r²SCAN gives F at the Σ5 (210)[001] symmetric tilt grain boundary in bcc W (most stable site, one solute atom per 0.90 nm²) a shortest F-W distance from the solute of 2.19 Å, a Q_Bader(F solute) of -0.82 e and an atomic volume of the F solute (Voronoi) of 15.0 Å³.